First-principles data

gaseous GaH2(NEtMe), name: (ethylmethylamido)dihydridogallium | PBE0-D3(BJ)//ωB97X-D3(BJ) | vertical ionization energy: 8.09 eV
gaseous InMeI, name: iodo(methyl)indium | ωB97M-V//ωB97X-D3(BJ) (remark: not checked against measurements) | vertical ionization energy: 7.58 eV | adiabatic ionization energy: 6.66 eV | adiabatic electron affinity: 2.25 eV